## ditungsten trinitride (Cm), neutral native W interstitial ($\mathrm{W_{i}}$), 30-atom supercell, W-rich conditions
vdW-DF-cx results
remark: doubtful: it includes the strain energy of another functional's geometry
formation energy: 1.42 eV

## YScPd (P31m), neutral antisite Sc on the Y sublattice ($\mathrm{Sc_{Y}}$), 27-atom cell, chemical potentials of the pure elements
r2SCAN+D3(BJ)-ATM results
formation energy: 0.16 eV

## Ca$_{3}$Pd$_{4}$Al$_{4}$ (I-42m), neutral Ca vacancy ($\mathrm{V_{Ca}}$) (site 2 of 2), 33-atom cell, chemical potentials of the pure elements
DFT (PBEsol) results
formation energy: 2.71 eV

## SrMg$_{6}$Al$_{2}$ (P4/mmm), neutral N interstitial ($\mathrm{N_{i}}$), 72-atom cell, chemical potentials of the pure elements
r2SCAN+rVV10 results
remark: doubtful: it includes the strain energy of another functional's geometry
formation energy: -1.32 eV

## Pb$_{7}$STe$_{6}$ (P-1), neutral Pb vacancy ($\mathrm{V_{Pb}}$) (site 2 of 4), 28-atom cell, chemical potentials of the pure elements
r2SCAN+rVV10 results
formation energy: 2.33 eV

## CaCdPH (P6$_{3}$mc), neutral Cd vacancy ($\mathrm{V_{Cd}}$), 32-atom cell, chemical potentials of the pure elements
PET-OMat-S (machine-learned potential) results
formation energy: 2.69 eV

## Mg$_{6}$In$_{2}$Ga (P-62m), neutral native Ga interstitial ($\mathrm{Ga_{i}}$), 27-atom cell, chemical potentials of the pure elements
optPBE-vdW results
remark: doubtful: it includes the strain energy of another functional's geometry
formation energy: 1.55 eV

## La$_{4}$Pt$_{3}$Cu (Pmm2), neutral native Cu interstitial ($\mathrm{Cu_{i}}$), 32-atom cell, chemical potentials of the pure elements
PET-MAD-S 1.6 (machine-learned potential) results
formation energy: 0.74 eV